DFT results

[detailed balance with unit sticking on optB88-vdW//rev-vdW-DF2] SiCl3CH3 adsorbed on Co/Si-terminated CoSi2(110) (remark: the same calculation in rev-vdW-DF2 missed its lab check on binding energies): common logarithm of the desorption rate coefficient k_des in s⁻¹ at 200 °C = 10.5, common logarithm of the desorption rate coefficient k_des in s⁻¹ at 300 °C = 11.4, common logarithm of the desorption rate coefficient k_des in s⁻¹ at 400 °C = 12.0
[DFT-r2SCAN] Ga at the Σ5 (310)[001] symmetric tilt grain boundary in bcc Mo, most stable interstitial site, one solute atom per 0.78 nm² (remark: this method missed its lab check): E_seg relative to a substitutional site in bulk Mo (negative if bound) = 0.91 eV
[RPBE//rev-vdW-DF2] dissociation of SiH3Cl* into SiH3* and Cl* on the Si-terminated NbSi2(10-12) surface precovered with 13.7 Si atoms/nm², 1.53 nm² cell (remark: the layer has a lower arrangement that the search missed; the reactant is unbound in this method, so this means little): barrier height from the adsorbed reactant to the transition state = 0.66 eV
[LDA on r2SCAN+rVV10 geometries] a shorted capacitor of wurtzite AlN (0001) between Pt(111) electrodes, 8 cation planes thick, fcc Pt strained to fit the film, abrupt single-domain model, with 1 N added for each outermost cation at its top interface, polarized away from the top interface (remark: not checked against measurements; an electrode reconstructed; an electrode reconstructed in the reference capacitor; includes any change in the interface's reconstruction): ΔE(stoichiometric → N-rich interface), with N taken from N2 at 0 K, uncorrected = 1.18 eV per N added
[HSE06 on r2SCAN geometries] amorphous In-Zn oxide (In:Zn = 1:3), Zn atom (bonded to 3 O and 1 H; to 4 O without the defect; 1.73 Å from the defect) at an O vacancy with one H 3.4 Å away (charge -1; as H on metal; the missing O was bonded to 3 In and 1 Zn; the metals nearest to the vacant site are In at 1.7 Å, Zn at 2.0 Å, Zn at 2.2 Å, Zn at 2.7 Å and Zn at 3.0 Å) (remark: such values missed their lab check; a learned potential made the glass; it may ionize in a larger cell; metals trap two of the electrons, and in HSE06 such forms are almost never as stable as charge +1): C_Q(⁶⁷Zn) = 15.5 MHz
[LC-ωPBE-D3(BJ)/SMD//B3LYP-D4] the aqueous cleavage of the Si-N bond of SiF3-N(CH3)2 (a cluster model of SiCN) by OH⁻, 3 further explicit waters, etchant at 1 mol/L, associative path (remark: this method missed its lab check): relative Gibbs energy of the pre-reactive complex (25 °C, separated reactants as zero) = 38.3 kJ/mol, activation free energy ΔG‡ from the isolated reactants to TS1 at 25 °C (H transfer with formation of the Si-O bond) = 49.0 kJ/mol, ΔG(INT1, adduct) at 25 °C relative to separated reactants = -47.9 kJ/mol, Gibbs free energy of the second transition state (H transfer) relative to the separated reactants at 25 °C = -39.0 kJ/mol, free energy of intermediate 2 (an adduct) with respect to the isolated reactants at 25 °C = -55.2 kJ/mol, free energy of the third transition state (2 hydrogen transfers) relative to the isolated reactants at 25 °C = -49.5 kJ/mol
[rev-vdW-DF2] an adlayer of N(CH3)2 on Al/Ru-terminated RuAl(110), 1.01 nm² cell (remark: not checked against measurements): adsorbate formation energy, averaged over all adsorbates at 1.0/nm², with respect to CH4(g), NH3(g) and H2(g) = 1.25 eV, adsorbate formation energy, averaged over all adsorbates at 2.0/nm², with respect to CH4(g), NH3(g) and H2(g) = 1.27 eV, adsorbate formation energy, averaged over all adsorbates at 3.0/nm², with respect to CH4(g), NH3(g) and H2(g) = 1.29 eV, adsorbate formation energy, averaged over all adsorbates at 3.9/nm², with respect to CH4(g), NH3(g) and H2(g) = 1.30 eV, adsorbate formation energy, averaged over all adsorbates at 4.9/nm², with respect to CH4(g), NH3(g) and H2(g) = 1.42 eV, adsorbate formation energy, averaged over all adsorbates at 5.9/nm², with respect to CH4(g), NH3(g) and H2(g) = 1.77 eV
[DFT-r2SCAN] amorphous In-Ga-Zn-O (In:Ga:Zn = 3:2:1), O atom (neighbours Ga at 1.88 Å (which has 4 O), Zn at 2.07 Å (4 O), In at 2.10 Å (4 O), Zn at 2.49 Å (5 O); 2.48 Å from the defect) at an O vacancy (charge +2; the missing O was bonded to 1 In, 1 Ga and 2 Zn; nearest metals In at 2.2 Å, Zn at 2.3 Å, Ga at 2.5 Å, Zn at 2.6 Å and In at 3.6 Å) (remark: such values missed their lab check; a learned potential made the glass; includes a lasting rearrangement of the glass): oxygen-17 quadrupolar coupling C_Q = -4.64 MHz, quadrupolar asymmetry parameter η_Q = 0.77